Relaxed structures from a DFT study of perovskite BaZrO3 with 2 Bi for Ba and 1 Ba vacancy in 8 formula units; lowest arrangement found, stress-free

They can include metastable forms, forms that only their symmetry keeps from distorting, and reference structures, such as a clean host or a free molecule. Many lattices were held, and may come from another functional. Learned potentials proposed many of the starting structures, and made any amorphous part.

A crystal, started in the perovskite structure (Ba5Bi2Zr8O24), loosely relaxed in PBEsol with the lattice free:
{"group": "P4mm", "cell": {"a": 8.346, "c": 8.317}, "sites": [["Ba", "1b", 0.5, 0.5, 0.0013], ["Ba", "2c", 0, 0.5, 0.4979], ["Ba", "2c", 0, 0.5, 0.9971], ["Bi", "1a", 0, 0, 0.6014], ["Bi", "1b", 0.5, 0.5, 0.4173], ["O", "4d", 0.2451, 0.2451, 0.4992], ["O", "4d", 0.2662, 0.2662, 0.0011], ["O", "4e", 0, 0.2347, 0.7395], ["O", "4e", 0, 0.2844, 0.2427], ["O", "4f", 0.2301, 0.5, 0.7501], ["O", "4f", 0.2735, 0.5, 0.2683], ["Zr", "4d", 0.2402, 0.2402, 0.248], ["Zr", "4d", 0.2549, 0.2549, 0.7499]]}

A crystal, started in the perovskite structure (Ba5Bi2Zr8O24), loosely relaxed in PBEsol with the lattice free:
{"group": "Pmm2", "cell": {"a": 8.33, "b": 8.361, "c": 8.311}, "sites": [["Ba", "1a", 0, 0, 0.5071], ["Ba", "1b", 0, 0.5, 0.5042], ["Ba", "1c", 0.5, 0, 0.0017], ["Ba", "1d", 0.5, 0.5, 0.0082], ["Ba", "1d", 0.5, 0.5, 0.5055], ["Bi", "1b", 0, 0.5, 0.078], ["Bi", "1c", 0.5, 0, 0.5662], ["O", "2e", 0.2545, 0, 0.2629], ["O", "2e", 0.2678, 0, 0.7131], ["O", "2f", 0.2292, 0.5, 0.2201], ["O", "2f", 0.2738, 0.5, 0.7504], ["O", "2g", 0, 0.2483, 0.7415], ["O", "2g", 0, 0.2766, 0.2277], ["O", "2h", 0.5, 0.2232, 0.7167], ["O", "2h", 0.5, 0.2772, 0.2585], ["O", "4i", 0.2355, 0.2674, 0.4945], ["O", "4i", 0.2814, 0.2432, 0.9954], ["Zr", "4i", 0.2426, 0.2536, 0.7569], ["Zr", "4i", 0.2545, 0.2421, 0.2511]]}

A crystal, started in the perovskite structure (Ba5Bi2Zr8O24), relaxed in PBEsol with the lattice free:
{"group": "P4mm", "cell": {"a": 8.323, "c": 8.363}, "sites": [["Ba", "1a", 0, 0, 0.5014], ["Ba", "2c", 0, 0.5, 0.4956], ["Ba", "2c", 0, 0.5, 0.9923], ["Bi", "1a", 0, 0, 0.9201], ["Bi", "1b", 0.5, 0.5, 0.4117], ["O", "4d", 0.2375, 0.2375, 0.5056], ["O", "4d", 0.2459, 0.2459, 0.0029], ["O", "4e", 0, 0.2271, 0.7692], ["O", "4e", 0, 0.2709, 0.2555], ["O", "4f", 0.2167, 0.5, 0.7476], ["O", "4f", 0.2662, 0.5, 0.2788], ["Zr", "4d", 0.2454, 0.2454, 0.2428], ["Zr", "4d", 0.2588, 0.2588, 0.7482]]}

A crystal, started in the perovskite structure (Ba5Bi2Zr8O24), relaxed in r2SCAN+rVV10 with the lattice free:
{"group": "P4mm", "cell": {"a": 8.349, "c": 8.379}, "sites": [["Ba", "1a", 0, 0, 0.4991], ["Ba", "2c", 0, 0.5, 0.4965], ["Ba", "2c", 0, 0.5, 0.994], ["Bi", "1a", 0, 0, 0.9188], ["Bi", "1b", 0.5, 0.5, 0.4111], ["O", "4d", 0.2378, 0.2378, 0.5056], ["O", "4d", 0.2476, 0.2476, 0.003], ["O", "4e", 0, 0.2267, 0.7702], ["O", "4e", 0, 0.2697, 0.2545], ["O", "4f", 0.2179, 0.5, 0.747], ["O", "4f", 0.267, 0.5, 0.2788], ["Zr", "4d", 0.2456, 0.2456, 0.2427], ["Zr", "4d", 0.2592, 0.2592, 0.7487]]}

A crystal, started in the perovskite structure (Ba5Bi2Zr8O24), relaxed in LDA with the lattice free:
{"group": "P4mm", "cell": {"a": 8.258, "c": 8.3}, "sites": [["Ba", "1a", 0, 0, 0.5015], ["Ba", "2c", 0, 0.5, 0.4956], ["Ba", "2c", 0, 0.5, 0.9926], ["Bi", "1a", 0, 0, 0.9213], ["Bi", "1b", 0.5, 0.5, 0.4143], ["O", "4d", 0.237, 0.237, 0.5047], ["O", "4d", 0.245, 0.245, 0.0021], ["O", "4e", 0, 0.2266, 0.7687], ["O", "4e", 0, 0.2723, 0.2554], ["O", "4f", 0.2151, 0.5, 0.7472], ["O", "4f", 0.2667, 0.5, 0.2801], ["Zr", "4d", 0.2456, 0.2456, 0.2432], ["Zr", "4d", 0.2585, 0.2585, 0.7481]]}
